Computed values

Co4Pt (space group #87), (110) slab, d_slab = 4.0 Å by PBEsol+SOC → workfunction 4.30 eV
Ti2VSi3 (space group #38), (010) slab, d_slab = 7.5 Å by r2SCAN → workfunction 4.48 eV
Sc4O (space group #64), (110) slab, d_slab = 8.4 Å by HSE06 → workfunction 2.77 eV
Ca4YIn5 (space group #123), (110) slab, d_slab = 10.7 Å by PBEsol → workfunction 3.33 eV
Mo2Ru5 (space group #166), (0001) slab, d_slab = 15.5 Å by EV93 → workfunction 4.10 eV
rock-salt GaTe (space group Fm-3m), (001) surface, 8.7 Å film by LDA → workfunction 5.07 eV
FePt2Au, slab model of the (11-20) surface, thickness ≈ 8 Å by r2SCAN → workfunction 4.86 eV
Mg3La3AuIn2 (space group P-62m), (10-10) surface, 6.6 Å film by r2SCAN → workfunction 2.73 eV
IrPt3Ni3 (space group #148), (0001) slab, d_slab = 8.6 Å by HSE06 (remark: doubtful) → workfunction 4.85 eV
RuZn4 (space group #87), (110) slab, d_slab = 17.7 Å by rev-vdW-DF2 → workfunction 3.68 eV
Nb3Se4 (space group #176), (0001) slab, d_slab = 6.9 Å by r2SCAN → workfunction 4.51 eV
Co2AuCuSn4 (space group P-3m1), (10-10) surface, 10.5 Å film by r2SCAN+SOC → workfunction 4.42 eV
TaWN2 (space group #156), (11-20) slab, d_slab = 4.5 Å by r2SCAN → workfunction 3.65 eV
Cr2ZrS4, slab model of the (001) surface, ≈11-Å-thick layer with the outermost S substituted by O, indices in the ordered crystal's lattice basis by PBEsol → workfunction 5.19 eV
VNi2Zn (space group #123), (110) slab, d_slab = 3.6 Å by r2SCAN → workfunction 4.46 eV
NbZnGa (space group P4/nmm), (100) surface, 7.3 Å film by PBEsol → workfunction 4.52 eV
sodium titanium disulfide, slab model of the (11-20) surface, approx. thickness 10 Å, K instead of the outermost Na by PBEsol → workfunction 2.95 eV
ZrTaC2, slab model of the (010) surface, thickness ≈ 9 Å by LDA → workfunction 3.86 eV
Cu5Al (space group #189), (10-10) slab, d_slab = 11.5 Å by r2SCAN+D4 → workfunction 4.44 eV
V2PdAgS4 (space group #164), (11-20) slab, d_slab = 7.8 Å by PBEsol → workfunction 4.61 eV
CaPtSiGe2 (space group I4mm), (100) surface, 8.7 Å film by LDA → workfunction 4.27 eV
Nb6Mo5Ru (space group #71), (001) slab, d_slab = 20.3 Å by r2SCAN+D3(BJ)-ATM → workfunction 4.53 eV
WMn2Si (space group #225), (110) slab, d_slab = 8.1 Å by PBEsol → workfunction 4.79 eV
SrPdAl3, slab model of the (100) surface, approx. thickness 13 Å, Sn instead of the outermost Al by HSE06 → workfunction 3.94 eV